Calculated properties

## Y2GeBr2 in R-3m, #166
r2SCAN+rVV10 results
interlayer slip barrier per unit area: 1.21 meV/Å^2

## TiS3 in P2_1/m, #11
vdW-DF-cx results
interlayer slip barrier per unit area: 2.22 meV/Å^2

## AuSe in Fmmm, #69
r2SCAN+D4 results
interlayer slip barrier per unit area: 0.80 meV/Å^2
interlayer slip barrier (harder-to-shear interface if there are two): 0.80 meV/Å^2

## tetragonal BiOI in P4/nmm, #129
r2SCAN+rVV10 results
interlayer slip barrier per unit area: 5.23 meV/Å^2

## YCI in C2/m, #12
r2SCAN+rVV10 results
interlayer slip barrier per unit area: 0.98 meV/Å^2

## PtTeS in P3m1, #156
r2SCAN+D4 results
interlayer slip barrier per unit area: 9.18 meV/Å^2

## BSe in R-3m
r2SCAN+D4 results
interlayer slip barrier per unit area: 1.52 meV/Å^2
interlayer slip barrier (harder-to-shear interface if there are two): 1.52 meV/Å^2

## TlHf2Te4 in P-3m1
r2SCAN+rVV10 results
interlayer slip barrier per unit area: 2.96 meV/Å^2
interlayer slip barrier (harder-to-shear interface if there are two): 2.96 meV/Å^2